- SrTiNi2 (space group P4/mmm, no. 123): r²SCAN unscreened plasma energy of free electrons 3.80 eV, least unscreened plasma energy over polarisations 2.53 eV, lowest plasmon 11.80 eV, plasmonic quality −ε1/ε2 at 633 nm 0.35, sunlight absorbed by an opaque piece 42 %, daylight through a 10 nm film 32 %
- Y3ZrZn4 (space group P4/mmm, no. 123): r²SCAN elastic constant (C11) 101 GPa, elastic constant (C12) 57.5 GPa, elastic constant (C13) 61.0 GPa, elastic constant (C33) 105 GPa, elastic constant (C44) 53.7 GPa, elastic constant (C66) 53.7 GPa
- CaMg4Rh2 (space group P4_2/mnm, no. 136): r²SCAN unscreened plasma energy of free electrons 4.66 eV, least unscreened plasma energy over polarisations 4.53 eV, lowest plasmon 9.97 eV, plasmonic quality −ε1/ε2 at 633 nm 0.60, sunlight absorbed by an opaque piece 34 %, daylight through a 10 nm film 29 %
- LaMg4Ga2 (space group P42/mnm): r²SCAN electrons per atom (filled shells, La 5d) 2.4, band centre from the Fermi level (filled shells, La 5d) -1.66 eV, electrons per atom (filled shells, La 4f) 0.1, band centre from the Fermi level (filled shells, La 4f) -1.19 eV, electrons per atom (filled shells, Ga 4s) 1.5, band centre from the Fermi level (filled shells, Ga 4s) -6.25 eV
- HfCo5P2 (space group Immm): r²SCAN mean Bader basin volume (Hf) 12.9 Å³, mean Bader basin volume (Co) 10.8 Å³, mean Bader basin volume (P) 13.0 Å³
- Ca3Cu3(AsO4)4 (space group C2): r²SCAN magnetic moment 0.0 μB per atom
- TlCoVS3 (space group P2_1/m, no. 11): r²SCAN field gradient Vzz (V) 3.54 ×10²¹ V/m², field gradient's asymmetry (V) 0.45, quadrupole coupling size (V) 4.46 MHz, highest NQR line (V) 0.935 MHz
- Ag2Zn2Al (space group C2/c, no. 15): r²SCAN elastic constant (C44) 35.1 GPa, elastic constant (C55) 41.6 GPa, elastic constant (C66) 51.1 GPa, elastic constant (C15) -6.4 GPa, elastic constant (C25) -3.3 GPa, elastic constant (C35) -6.5 GPa
- Ba2Pd6ZnB (space group R-3m, no. 166): r²SCAN volume 19 Å³ per atom
- RbTl2YI6 (space group R3, no. 146): r2SCAN+rVV10 electrons per atom (filled shells, I 5p) 5.4, band centre from the valence band top (filled shells, I 5p) -1.41 eV
- Al2S2BrCl (space group Cm, no. 8): r2SCAN+rVV10 shifted to the HSE06 gap onset of direct absorption at 1 per μm 5.18 eV, calculated onset above band gap 0.77 eV, onset of direct absorption at 10 per μm 5.93 eV, direct absorption at 589 nm 0.00 per μm, efficiency of an ideal solar cell 0.5 μm thick by direct absorption 0.0 %
- GaSn5 (space group Cmmm, no. 65): r²SCAN field gradient Vzz (Ga) 5.36 ×10²¹ V/m², field gradient's asymmetry (Ga) 0.06, quadrupole coupling size (Ga) 22.2 MHz, highest NQR line (Ga) 11.1 MHz
- AuGaSn (space group P-1, no. 2): r²SCAN states at Fermi level with spin-orbit coupling 0.31 per eV per atom
- Rb2Cu2ZrTe4 (space group C222, no. 21): r2SCAN+rVV10 shear modulus 16.4 GPa, Young's modulus 41.2 GPa, Poisson ratio 0.25, density 5.32 g/cm³, hydrostatic bulk modulus 27.2 GPa, universal anisotropy index 0.22
- Sr3Lu(BO3)3 (space group R-3, no. 148): r²SCAN electron effective mass 0.50 electron masses
- Cs7O (space group P-6m2): r²SCAN reflectance (450 nm) 5 %, reflectance (550 nm) 16 %, reflectance (633 nm) 37 %, reflectance (650 nm) 45 %